HSE06 predicts that Mg3Te2Se [Cmc21] has a theoretical band-gap energy of 3.4 eV.

B3LYP gives LaAgO2 [R-3m] a theoretical band-gap energy of 4.5 eV.